HSE run on MgHf₂O₅ (space group Cmcm) finished: calculated direct band gap = 6.46 eV
r²SCAN run on Pr₂TeSe₂ (space group Pnma) finished: G = 33 GPa, E-modulus = 83 GPa
r²SCAN run on Ta₂Mo₁₆H₃Te₂₄(100) surface (space group P1̄) finished: work function Φ = 4.9 eV
r²SCAN run on Na₁₅CuSi₁₆O₁₆N₁₆ (space group P1) finished: self-trapped hole (STH) binding energy = 1.26 eV, hole polaron level depth (ε_pol − E_VBM) = 2.42 eV